TiAs₂O₆ClF [P3, trigonal] / DFT (LDA) (remark: doubtful: it relaxed to a cell whose proportions differ from the given one's by over 8%) / energy of mixing from TiAs2O6F2 and TiAs2O6Cl2 in the P-3 structure -0.326 meV/atom / highest zone-centre vibration of the computed cell 884.3 cm⁻¹
YAlF₆ [Fm3̄m, cubic] / PET-OMat-S (machine-learned potential) / volume 16.1 Å³/atom
La₂YMg [Pmmm, orthorhombic] / DFT-PBEsol / lowest optical phonon at the zone centre (negative if imaginary) 61.37 cm⁻¹
Cd₃BiClI₂ [Pm, monoclinic] / DFT-PBEsol (remark: doubtful: the gap is so narrow that the bands may be crossed or inverted) / theoretical smallest direct gap 0.061 eV
LaYO₂Se [I4mm, tetragonal] / DFT-PBEsol / highest zone-centre vibration of the computed cell 591.0 cm⁻¹
Hg₃SeTe₂ [I4̄m2, tetragonal], uniaxially strained by -1.5% along [100] / PET-OMAD-S (machine-learned potential) (remark: without LO-TO splitting) / highest zone-center phonon 149 cm-1
ZnBiBr [Cmcm, orthorhombic] / SevenNet-l3i5+D3(BJ) (machine-learned potential) (remark: doubtful: it relaxed to a cell whose proportions differ from the given one's by over 8%) / formation energy -0.33 eV/atom
Rb₂YScSe₄ [P2/m, monoclinic], uniaxially strained by +1.2% along [001] / DFT-HSE06 / theoretical band gap 2.51 eV
Ba4TeSe3 [R-3m] / DFT-PBEsol / formation energy -2.00 eV/atom
Cs₂KLuCl₆ [Fm3̄m, cubic] / DFT-HSE06 / density 3.277 g/cm³ / mean distance to the nearest neighbour 2.906 Å / lattice constant a 11.20 Å / mean distance from the Lu site to its 6 nearest neighbours 2.588 Å [experiment: a = 11.027 Å (elpasolite (cubic K2NaAlF6 type), powder X-ray diffraction)]
Al₇AsSb₆ [R3m, rhombohedral] / DFT-r2SCAN / volume 28.5 Å³/atom
Zr₂WIn [P4/mmm, tetragonal] / DFT-PBEsol / elastic Debye temperature 282.7 K
IrCd2 [Fm-3m], on the lattice of IrIn2 / DFT-r2SCAN / lowest optical phonon at the zone centre (negative if imaginary) 130.8 cm⁻¹
Zr₂N₂Se [P6₃/mmc, hexagonal], +1% (0001) biaxial strain, out-of-plane dimension fixed / PET-OMAD-S+D3(BJ) (machine-learned potential) (remark: without LO-TO splitting) / highest zone-center phonon 635 cm-1
SrCuTeF [P4/nmm, tetragonal], uniaxially strained by -2.4% along [100] / DFT-r2SCAN / volume 20.5 Å³/atom
MgHe₂TiF₆ [Fm3̄m, cubic] / SevenNet-l3i5 (machine-learned potential) / formation energy -2.79 eV/atom